First-principles data

| crystal | symmetry | theory | magnetic moment [μB/atom] |
|---|---|---|---|
| CaZn$_{2}$(O$_{2}$)(PO$_{4}$)$_{2}$ | C2/c | r²SCAN | 0.00 |